DFT results

Calculations on the reaction MoHO2F* → MoO2F* + H* on Mo(110) with optB88-vdW//rev-vdW-DF2 (remark: the same calculation in rev-vdW-DF2 missed its lab check) yield an activation energy (Ea) relative to the adsorbed reactant state of 0.18 eV.

Calculations on the decomposition of surface-bound CH2CH(CH2)O to surface-bound CH2CHCH2 and oxygen adatom on Ir(111) with rev-vdW-DF2 (remark: this method missed its lab check) yield an activation energy (Ea) relative to the adsorbed reactant state of 1.11 eV.

With r2SCAN+rVV10//rev-vdW-DF2, we obtain for the reaction Rh(cod)(Cp)* → Rh(cyclo[CH2CH2CHCHCH2CHCHCH])(Cp)* + H* on Rh(111) precovered with 7.6 O per nm² (1.57 nm² cell, cod: 1,5-cyclooctadiene) (remark: the same calculation in rev-vdW-DF2 missed its lab check on clean surfaces' barriers; the layer rearranges into a higher form than its reference, and a lower one may exist; the search may have missed a lower arrangement of the layer; the slab's lower magnetic state isn't used) an activation energy (Ea) relative to the adsorbed reactant state of 0.77 eV and a transition-state energy relative to that on the clean surface, both referenced to the gas phase of 0.30 eV.

Calculations on the reaction SiN* → N* + Si* on Ru(0001) with optB88-vdW//rev-vdW-DF2 (remark: the same calculation in rev-vdW-DF2 missed its lab check) yield an activation energy (Ea) relative to the adsorbed reactant state of 0.34 eV.

Calculations on I transfer from adsorbed SiBrI to the Si/Ti-terminated C54-TiSi2(131) surface (unit cell with a < b < c) to give SiBr* and I* with r2SCAN+rVV10//rev-vdW-DF2 (remark: the same calculation in rev-vdW-DF2 missed its lab check; a bond is so stretched that an adsorbate may be little more than its pieces; a lower path, on which other bonds change too, may exist; the barrier may be far too high, as the path may not begin at the reactant's lowest pose; the path may not begin at the reactant's pose) yield an activation energy (Ea) relative to the adsorbed reactant state of 1.33 eV.

Calculations on the reaction HMe-amd* → Me-amd* + H* on Cu(111) (HMe-amd: N,N'-dimethylacetamidine, Me-amd: N,N'-dimethylacetamidinate) with RPBE//rev-vdW-DF2 yield an activation energy (Ea) relative to the adsorbed reactant state of 1.08 eV and a transition-state energy referenced to the vapour-phase reactant of 1.18 eV.